Computed values

GGA-PBEsol gives ZnRbCsSe [F-43m] a bulk modulus of 16 GPa.
r2SCAN meta-GGA predicts that chalcopyrite SnMgP2 has a bulk modulus of 63 GPa.